- monoclinic ZrO2 (P21/c), C on O's site, on the O site with 3 Zr neighbours at a mean 2.09 Å, net spin 1 μB at charge +3 and 2 μB at charge +2: HISS (remark: it has rearranged away from the named sites; one charge is never the lowest (negative U); the spin is unsure; such values missed their lab check) lattice relaxation energy in charge state +3, starting from the relaxed structure of charge state +2 2.22 eV
- AlN (aluminum nitride), Zn–H defect pair (Zn<sub>Al</sub>–H<sub>i</sub>), overall spin moment 0 μB when the defect charge is 0, 1 μB when it is -1, metastable arrangement when it is 0: HISS (remark: one charge is never the lowest (negative U); such values missed their lab check) lattice relaxation energy in charge state 0, starting from the relaxed structure of charge state -1 4.73 eV
- GaSb (gallium antimonide), Sb vacancy (VSb), N↑ − N↓ equivalent to 1 μB at q = 0 and 0 μB at q = -1: HISS (remark: one charge is never the lowest (negative U); the same atoms are lower as another defect; such values missed their lab check) lattice relaxation energy in charge state -1, starting from the relaxed structure of charge state 0 0.43 eV
- α-quartz silicon dioxide (No. 154), Ag incorporated on the Si sublattice (AgSi), N↑ − N↓ equivalent to 0 μB at q = -1 and 1 μB at q = -2: DD-r2SCAN (remark: a lower electronic state was found; such values missed their lab check) lattice relaxation energy in charge state -1, starting from the relaxed structure of charge state -2 1.46 eV, lattice relaxation energy in charge state -2, starting from the relaxed structure of charge state -1 1.80 eV
- zinc-blende SiGe (F-43m), C on Si's site next to interstitial H, an ordered alloy, net spin 1 μB at charge 0 and 0 μB at charge -1, in a metastable form at charge -1: HISS (remark: the same atoms are lower as another defect; such values missed their lab check) lattice relaxation energy in charge state 0, starting from the relaxed structure of charge state -1 0.23 eV, Huang-Rhys parameter for charge state 0, from the relaxed geometry of charge state -1 14, energy of the effective phonon mode at charge 0, 1D configuration coordinate for the 0/-1 transition 16 meV, lattice relaxation energy in charge state -1, starting from the relaxed structure of charge state 0 0.16 eV, Huang-Rhys parameter for charge state -1, from the relaxed geometry of charge state 0 11, energy of the effective phonon mode at charge -1, 1D configuration coordinate for the 0/-1 transition 15 meV
- bromellite (beryllia), Li incorporated on the Be sublattice (LiBe), N↑ − N↓ equivalent to 2 μB at q = +1 and 1 μB at q = 0: DD-r2SCAN (remark: from an extrapolated curve; such values missed their lab check) lattice relaxation energy in charge state +1, starting from the relaxed structure of charge state 0 1.43 eV, Huang-Rhys parameter for charge state +1, from the relaxed geometry of charge state 0 15
- diamond cubic Si (Fd-3m), B on Si's site next to Se on Si's site, net spin 0 μB at charge +1 and 1 μB at charge 0: DD-r2SCAN (remark: such values missed their lab check) lattice relaxation energy in charge state +1, starting from the relaxed structure of charge state 0 0.03 eV, Huang-Rhys parameter for charge state +1, from the relaxed geometry of charge state 0 0.87, energy of the effective phonon mode at charge +1, 1D configuration coordinate for the +1/0 transition 35 meV, lattice relaxation energy in charge state 0, starting from the relaxed structure of charge state +1 0.03 eV, Huang-Rhys parameter for charge state 0, from the relaxed geometry of charge state +1 0.84, energy of the effective phonon mode at charge 0, 1D configuration coordinate for the +1/0 transition 34 meV
- α-calcium fluoride, Ca vacancy (VCa), N↑ − N↓ equivalent to 1 μB at q = +1 and 0 μB at q = 0: r2SCAN (remark: a lower electronic state was found; from an extrapolated curve; such values missed their lab check) lattice relaxation energy in charge state +1, starting from the relaxed structure of charge state 0 1.34 eV
- rutile SnO2 (P42/mnm), Mg on Sn's site, net spin 3 μB at charge +1 and 2 μB at charge 0: DD-r2SCAN (remark: the same atoms are lower as another defect; the spin is unsure; from an extrapolated curve; such values missed their lab check) lattice relaxation energy in charge state +1, starting from the relaxed structure of charge state 0 1.22 eV, Huang-Rhys parameter for charge state +1, from the relaxed geometry of charge state 0 33
- m-hafnium dioxide, Sc–vacancy defect pair (ScHf–VO), 4-fold Hf-coordinated O site, mean distance 2.20 Å, total magnetic moment 1 μB for q = 0 and 0 μB for q = -1, metastable configuration for q = 0: DD-r2SCAN (remark: such values missed their lab check) lattice relaxation energy in charge state 0, starting from the relaxed structure of charge state -1 1.01 eV, Huang-Rhys parameter for charge state 0, from the relaxed geometry of charge state -1 30, energy of the effective phonon mode at charge 0, 1D configuration coordinate for the 0/-1 transition 28 meV, lattice relaxation energy in charge state -1, starting from the relaxed structure of charge state 0 1.00 eV, Huang-Rhys parameter for charge state -1, from the relaxed geometry of charge state 0 29, energy of the effective phonon mode at charge -1, 1D configuration coordinate for the 0/-1 transition 28 meV
- argutite (germanium oxide), Ru incorporated on the Ge sublattice (RuGe), N↑ − N↓ equivalent to 2 μB at q = 0 and 1 μB at q = -1: HISS (remark: such values missed their lab check) lattice relaxation energy in charge state 0, starting from the relaxed structure of charge state -1 0.82 eV, Huang-Rhys parameter for charge state 0, from the relaxed geometry of charge state -1 9.9, energy of the effective phonon mode at charge 0, 1D configuration coordinate for the 0/-1 transition 78 meV, lattice relaxation energy in charge state -1, starting from the relaxed structure of charge state 0 0.81 eV, Huang-Rhys parameter for charge state -1, from the relaxed geometry of charge state 0 9.9, energy of the effective phonon mode at charge -1, 1D configuration coordinate for the 0/-1 transition 78 meV
- ordered Hf<sub>0.5</sub>Zr<sub>0.5</sub>O<sub>2</sub> (No. 7), Ta incorporated on the Hf sublattice (TaHf), N↑ − N↓ equivalent to 2 μB at q = -1 and 1 μB at q = -2: HISS (remark: one charge is never the lowest (negative U); such values missed their lab check) lattice relaxation energy in charge state -1, starting from the relaxed structure of charge state -2 1.78 eV, Huang-Rhys parameter for charge state -1, from the relaxed geometry of charge state -2 68, energy of the effective phonon mode at charge -1, 1D configuration coordinate for the -1/-2 transition 23 meV, energy of the effective phonon mode at charge -2, 1D configuration coordinate for the -1/-2 transition 23 meV
- diamond-cubic Ge (Fd-3m), P on Ge's site next to a vacancy of Ge, net spin 1 μB at charge -2 and 0 μB at charge -3: HSE06 (remark: less sure for a partly filled level; such values missed their lab check) lattice relaxation energy in charge state -2, starting from the relaxed structure of charge state -3 0.05 eV, Huang-Rhys parameter for charge state -2, from the relaxed geometry of charge state -3 4.2, energy of the effective phonon mode at charge -2, 1D configuration coordinate for the -2/-3 transition 12 meV, lattice relaxation energy in charge state -3, starting from the relaxed structure of charge state -2 0.06 eV, Huang-Rhys parameter for charge state -3, from the relaxed geometry of charge state -2 4.3, energy of the effective phonon mode at charge -3, 1D configuration coordinate for the -2/-3 transition 13 meV
- rutile titania (No. 136), Pd incorporated on the Ti sublattice (PdTi), N↑ − N↓ equivalent to 1 μB at q = -1 and 2 μB at q = -2: DD-r2SCAN (remark: depends on the cell's size; such values missed their lab check) lattice relaxation energy in charge state -1, starting from the relaxed structure of charge state -2 1.12 eV, Huang-Rhys parameter for charge state -1, from the relaxed geometry of charge state -2 21, energy of the effective phonon mode at charge -1, 1D configuration coordinate for the -1/-2 transition 47 meV, lattice relaxation energy in charge state -2, starting from the relaxed structure of charge state -1 1.13 eV, Huang-Rhys parameter for charge state -2, from the relaxed geometry of charge state -1 22, energy of the effective phonon mode at charge -2, 1D configuration coordinate for the -1/-2 transition 44 meV
- GaN (gallium(III) nitride), Ca–P defect pair (CaGa–PN), overall spin moment 0 μB when the defect charge is +3, 1 μB when it is +2, metastable arrangement when it is +3: HSE06 (remark: it has rearranged away from the named sites; one charge is never the lowest (negative U); the same atoms are lower as another defect; such values missed their lab check) lattice relaxation energy in charge state +3, starting from the relaxed structure of charge state +2 0.53 eV, Huang-Rhys parameter for charge state +3, from the relaxed geometry of charge state +2 15, energy of the effective phonon mode at charge +3, 1D configuration coordinate for the +3/+2 transition 28 meV, lattice relaxation energy in charge state +2, starting from the relaxed structure of charge state +3 0.59 eV, Huang-Rhys parameter for charge state +2, from the relaxed geometry of charge state +3 17, energy of the effective phonon mode at charge +2, 1D configuration coordinate for the +3/+2 transition 28 meV
- alpha-Al2O3 (R-3c), Mo on Al's site, net spin 0 μB at charge +3 and 1 μB at charge +2: HISS (remark: such values missed their lab check) lattice relaxation energy in charge state +3, starting from the relaxed structure of charge state +2 1.29 eV, Huang-Rhys parameter for charge state +3, from the relaxed geometry of charge state +2 16, energy of the effective phonon mode at charge +3, 1D configuration coordinate for the +3/+2 transition 70 meV, lattice relaxation energy in charge state +2, starting from the relaxed structure of charge state +3 1.34 eV, Huang-Rhys parameter for charge state +2, from the relaxed geometry of charge state +3 17, energy of the effective phonon mode at charge +2, 1D configuration coordinate for the +3/+2 transition 70 meV
- bixbyite indium sesquioxide (No. 206), Os incorporated on the In sublattice (OsIn), 6-fold O-coordinated In site, mean distance 2.18 Å, total magnetic moment 2 μB for q = +3 and 3 μB for q = +2, metastable configuration for q = +3: HISS (remark: such values missed their lab check) lattice relaxation energy in charge state +3, starting from the relaxed structure of charge state +2 0.93 eV, Huang-Rhys parameter for charge state +3, from the relaxed geometry of charge state +2 21, energy of the effective phonon mode at charge +3, 1D configuration coordinate for the +3/+2 transition 39 meV, lattice relaxation energy in charge state +2, starting from the relaxed structure of charge state +3 1.03 eV, Huang-Rhys parameter for charge state +2, from the relaxed geometry of charge state +3 24, energy of the effective phonon mode at charge +2, 1D configuration coordinate for the +3/+2 transition 39 meV
- β-gallia (No. 12), Br incorporated on the O sublattice (BrO), O sublattice position coordinated by 3 Ga atoms, mean separation 1.91 Å, total spin magnetization 1 μB (charge state +2), 0 μB (charge state +1): HISS (remark: one charge is never the lowest (negative U); such values missed their lab check) lattice relaxation energy in charge state +2, starting from the relaxed structure of charge state +1 1.27 eV, Huang-Rhys parameter for charge state +2, from the relaxed geometry of charge state +1 39, energy of the effective phonon mode at charge +2, 1D configuration coordinate for the +2/+1 transition 28 meV, lattice relaxation energy in charge state +1, starting from the relaxed structure of charge state +2 1.52 eV, Huang-Rhys parameter for charge state +1, from the relaxed geometry of charge state +2 40, energy of the effective phonon mode at charge +1, 1D configuration coordinate for the +2/+1 transition 34 meV
- 4H-silicon carbide (No. 186), P–vacancy defect pair (PSi–VSi), first defect on the hexagonal (h) and second on the cubic (k) Si site, net magnetic moment 2 μB when the charge is -1 and 1 μB when it is -2: HSE06 (remark: such values missed their lab check) lattice relaxation energy in charge state -1, starting from the relaxed structure of charge state -2 0.33 eV, Huang-Rhys parameter for charge state -1, from the relaxed geometry of charge state -2 4.5, energy of the effective phonon mode at charge -1, 1D configuration coordinate for the -1/-2 transition 64 meV, lattice relaxation energy in charge state -2, starting from the relaxed structure of charge state -1 0.32 eV, Huang-Rhys parameter for charge state -2, from the relaxed geometry of charge state -1 4.1, energy of the effective phonon mode at charge -2, 1D configuration coordinate for the -1/-2 transition 68 meV
- c-boron nitride, B-on-N antisite (BN), N↑ − N↓ equivalent to 0 μB at q = +2 and 1 μB at q = +1: HSE06 (remark: the spin is unsure; such values missed their lab check) lattice relaxation energy in charge state +2, starting from the relaxed structure of charge state +1 0.75 eV, Huang-Rhys parameter for charge state +2, from the relaxed geometry of charge state +1 8.7, energy of the effective phonon mode at charge +2, 1D configuration coordinate for the +2/+1 transition 78 meV, lattice relaxation energy in charge state +1, starting from the relaxed structure of charge state +2 0.96 eV, Huang-Rhys parameter for charge state +1, from the relaxed geometry of charge state +2 8.3, energy of the effective phonon mode at charge +1, 1D configuration coordinate for the +2/+1 transition 110 meV
- zinc-blende ZnS (No. 216), Au incorporated on the Zn sublattice (AuZn), N↑ − N↓ equivalent to 2 μB at q = +1 and 1 μB at q = 0: HISS (remark: such values missed their lab check) lattice relaxation energy in charge state +1, starting from the relaxed structure of charge state 0 0.28 eV, Huang-Rhys parameter for charge state +1, from the relaxed geometry of charge state 0 12, energy of the effective phonon mode at charge +1, 1D configuration coordinate for the +1/0 transition 19 meV, lattice relaxation energy in charge state 0, starting from the relaxed structure of charge state +1 0.31 eV, Huang-Rhys parameter for charge state 0, from the relaxed geometry of charge state +1 12, energy of the effective phonon mode at charge 0, 1D configuration coordinate for the +1/0 transition 21 meV
- ZnTe (zinc telluride), Ni incorporated on the Zn sublattice (NiZn), N↑ − N↓ equivalent to 2 μB at q = 0 and 1 μB at q = -1: HSE06 (remark: such values missed their lab check) lattice relaxation energy in charge state 0, starting from the relaxed structure of charge state -1 0.16 eV, Huang-Rhys parameter for charge state 0, from the relaxed geometry of charge state -1 13, energy of the effective phonon mode at charge 0, 1D configuration coordinate for the 0/-1 transition 11 meV, lattice relaxation energy in charge state -1, starting from the relaxed structure of charge state 0 0.16 eV, Huang-Rhys parameter for charge state -1, from the relaxed geometry of charge state 0 12, energy of the effective phonon mode at charge -1, 1D configuration coordinate for the 0/-1 transition 11 meV
- zircon (ZrSiO<sub>4</sub>), O vacancy (VO), N↑ − N↓ equivalent to 0 μB at q = +2 and 1 μB at q = +1: r2SCAN (remark: one charge is never the lowest (negative U); such values missed their lab check) lattice relaxation energy in charge state +2, starting from the relaxed structure of charge state +1 2.45 eV, lattice relaxation energy in charge state +1, starting from the relaxed structure of charge state +2 1.74 eV
- zinc-blende CdTe (F-43m), vacancy of Cd, net spin 1 μB at charge -1 and 0 μB at charge -2: r2SCAN (remark: one charge is never the lowest (negative U); such values missed their lab check) lattice relaxation energy in charge state -1, starting from the relaxed structure of charge state -2 0.06 eV, Huang-Rhys parameter for charge state -1, from the relaxed geometry of charge state -2 5.7, energy of the effective phonon mode at charge -1, 1D configuration coordinate for the -1/-2 transition 6 meV, lattice relaxation energy in charge state -2, starting from the relaxed structure of charge state -1 0.08 eV, Huang-Rhys parameter for charge state -2, from the relaxed geometry of charge state -1 7.8, energy of the effective phonon mode at charge -2, 1D configuration coordinate for the -1/-2 transition 8 meV
- ceria (CeO2) (Fm-3m), vacancy of O, net spin 1 μB at charge +1 and 2 μB at charge 0: DD-r2SCAN (remark: from an extrapolated curve; such values missed their lab check) lattice relaxation energy in charge state 0, starting from the relaxed structure of charge state +1 0.51 eV, Huang-Rhys parameter for charge state 0, from the relaxed geometry of charge state +1 9.5
- InP (indium(III) phosphide), Sb incorporated on the In sublattice (SbIn), N↑ − N↓ equivalent to 0 μB at q = +2 and 1 μB at q = +1: r2SCAN (remark: such values missed their lab check) lattice relaxation energy in charge state +2, starting from the relaxed structure of charge state +1 0.25 eV, Huang-Rhys parameter for charge state +2, from the relaxed geometry of charge state +1 9.9, energy of the effective phonon mode at charge +2, 1D configuration coordinate for the +2/+1 transition 24 meV, lattice relaxation energy in charge state +1, starting from the relaxed structure of charge state +2 0.25 eV, Huang-Rhys parameter for charge state +1, from the relaxed geometry of charge state +2 10, energy of the effective phonon mode at charge +1, 1D configuration coordinate for the +2/+1 transition 23 meV
- rhombohedral lanthanum aluminum oxide, Sn incorporated on the Al sublattice (SnAl), N↑ − N↓ equivalent to 1 μB at q = 0 and 0 μB at q = -1: HSE06 (remark: one charge is never the lowest (negative U); such values missed their lab check) lattice relaxation energy in charge state 0, starting from the relaxed structure of charge state -1 1.47 eV, Huang-Rhys parameter for charge state 0, from the relaxed geometry of charge state -1 46, energy of the effective phonon mode at charge 0, 1D configuration coordinate for the 0/-1 transition 28 meV, energy of the effective phonon mode at charge -1, 1D configuration coordinate for the 0/-1 transition 32 meV, PL FWHM (0 K, hole capture, initial charge -1) 0.57 eV
- diamond (carbon), Al–vacancy pair (AlC–VC), N↑ − N↓ equivalent to 1 μB at q = -2 and 0 μB at q = -3: HSE06 (remark: an unsure charge correction; such values missed their lab check) lattice relaxation energy in charge state -2, starting from the relaxed structure of charge state -3 0.06 eV, Huang-Rhys parameter for charge state -2, from the relaxed geometry of charge state -3 0.61, energy of the effective phonon mode at charge -2, 1D configuration coordinate for the -2/-3 transition 92 meV, lattice relaxation energy in charge state -3, starting from the relaxed structure of charge state -2 0.06 eV, Huang-Rhys parameter for charge state -3, from the relaxed geometry of charge state -2 0.61, energy of the effective phonon mode at charge -3, 1D configuration coordinate for the -2/-3 transition 93 meV
- beta-silicon nitride, O–H defect pair (O<sub>N</sub>–H<sub>i</sub>), 3-fold Si-coordinated N site, mean distance 1.73 Å, total magnetic moment 1 μB for q = -1 and 0 μB for q = -2, metastable configuration for q = -2: r2SCAN (remark: one charge is never the lowest (negative U); the pair isn't bound at some charges; such values missed their lab check) lattice relaxation energy in charge state -1, starting from the relaxed structure of charge state -2 2.03 eV, Huang-Rhys parameter for charge state -1, from the relaxed geometry of charge state -2 43, energy of the effective phonon mode at charge -1, 1D configuration coordinate for the -1/-2 transition 45 meV, energy of the effective phonon mode at charge -2, 1D configuration coordinate for the -1/-2 transition 52 meV, PL FWHM (0 K, hole capture, initial charge -2) 0.80 eV
- sinoite (disilicon dinitride oxide), Cu incorporated on the Si sublattice (CuSi), N↑ − N↓ equivalent to 3 μB at q = 0 and 2 μB at q = -1: HSE06 (remark: such values missed their lab check) lattice relaxation energy in charge state 0, starting from the relaxed structure of charge state -1 0.63 eV, Huang-Rhys parameter for charge state 0, from the relaxed geometry of charge state -1 9.8, energy of the effective phonon mode at charge 0, 1D configuration coordinate for the 0/-1 transition 49 meV, lattice relaxation energy in charge state -1, starting from the relaxed structure of charge state 0 0.79 eV, Huang-Rhys parameter for charge state -1, from the relaxed geometry of charge state 0 12, energy of the effective phonon mode at charge -1, 1D configuration coordinate for the 0/-1 transition 55 meV